With DFT-r2SCAN, we obtain for Ca3SiN3 (space group R-3, no. 148) an incompressibility of 91 GPa.
Calculations on CrAgS2 (space group R3m, no. 160) with DFT-r2SCAN yield an incompressibility of 84 GPa.
With DFT-PBE, we obtain for Os2TaHf (space group Fm-3m, no. 225) an incompressibility of 252 GPa.
With DFT-r2SCAN, we obtain for Ta2La3N6 (space group I4/mmm, no. 139) an incompressibility of 172 GPa.
With DFT-r2SCAN, we obtain for AlGeSbO6 (space group P312, no. 149) an incompressibility of 248 GPa.
With r2SCAN+rVV10, we obtain for VTl3Se4 (space group I-43m, no. 217) an incompressibility of 28 GPa.
Calculations on BeLiN (space group R3m, no. 160) with r2SCAN+rVV10 yield an incompressibility of 117 GPa.
With DFT-r2SCAN, we obtain for CaMn(CO3)2 (space group R-3) an incompressibility of 97 GPa.
With r2SCAN+rVV10, we obtain for EuLiAs (space group P6_3/mmc, no. 194) an incompressibility of 46 GPa.
With DFT-r2SCAN, we obtain for CrKO2 (space group R-3m, no. 166) an incompressibility of 129 GPa.
Calculations on Zn2CuPd2Na (space group Cmmm, no. 65) with DFT-r2SCAN yield an incompressibility of 92 GPa.
With DFT-r2SCAN, we obtain for Li2TiGeO5 (space group P1) an incompressibility of 76 GPa.